Task: estimate the transition-state theory on HSE06-D3(BJ)//r2SCAN+rVV10 result for the reaction SiH2Cl2(g) → SiHCl2* + H* (dissociative adsorption) at two neighbouring rebonded atoms at a step's foot (bare Si and bare Si) on stepped Si(001)-(2×1) with rebonded SB steps, H-terminated except at the reaction site (A = 4.73 nm² per surface cell) (remark: r2SCAN+rVV10 missed its lab check on barriers; a barrierless path may exist).
Answer: decadic logarithm of the rate per available site in 1/s, from the gas phase over the barrier, at 1 Torr and 600 °C 4.6, decadic logarithm of the rate per available site in 1/s, from the gas phase over the barrier, at 1 Torr and 800 °C 4.2 and decadic logarithm of the rate per available site in 1/s, from the gas phase over the barrier, at 1 Torr and 1000 °C 3.9

Q: What does transition-state theory on HSE06-D3(BJ)//r2SCAN+rVV10 with a CCSD(T) cluster correction give for the etch step (*O)SiF3 + HF(g) → *OH + SiF4(g) (HF breaking the last Si-O back bond, with a neighbouring group of the surface as the proton's relay; once the site has reacted with 2 HF) on amorphous SiO2 with 1.4 free OH per nm² (at the Si that starts bonded to F at 1.56, F at 1.57, F at 1.58 and O at 1.59 Å, whose 1.59 Å bond breaks, 1.45 nm² cell) (remark: r2SCAN+rVV10 missed its lab check on barriers; a lower path may exist; one patch of a glass that a learned potential made; one site of one small amorphous model; the surface is metastable, as it has a lower form)?
A: The log base 10 of the number of barrier crossings per second per open site from the gas at 25 °C and 1 Torr is -27.1, the log base 10 of the number of barrier crossings per second per open site from the gas at 250 °C and 1 Torr is -14.5, the log base 10 of the number of barrier crossings per second per open site from the gas at 600 °C and 1 Torr is -7.8, the decadic logarithm of the barrier-crossing rate constant in s⁻¹ from the adsorbed state at 25 °C is -23.1, the decadic logarithm of the barrier-crossing rate constant in s⁻¹ from the adsorbed state at 250 °C is -8.1 and the decadic logarithm of the barrier-crossing rate constant in s⁻¹ from the adsorbed state at 600 °C is -0.1.

Task: estimate the transition-state theory on ωB97M-V//r2SCAN+rVV10 result for the reaction SbH3(g) → SbH2* + H* (dissociative adsorption; SbH2 goes to the Ge atom and H to the Si atom) at the two atoms of one dimer (bare Si and bare Ge) on otherwise H-passivated Si(001)-2×1 surface (A = 2.36 nm² per surface cell) (remark: r2SCAN+rVV10 missed its lab check on barriers).
Answer: decadic logarithm of the rate per available site in 1/s, from the gas phase over the barrier, at 1 Torr and 400 °C 4.2, decadic logarithm of the rate per available site in 1/s, from the gas phase over the barrier, at 1 Torr and 600 °C 3.7, decadic logarithm of the rate per available site in 1/s, from the gas phase over the barrier, at 1 Torr and 800 °C 3.4, decadic logarithm of the rate per available site in 1/s, from the gas phase over the barrier, at 1 Torr and 1000 °C 3.2, log k (base 10, s⁻¹) referenced to the adsorbed state, T = 400 °C 8.4 and log k (base 10, s⁻¹) referenced to the adsorbed state, T = 600 °C 9.2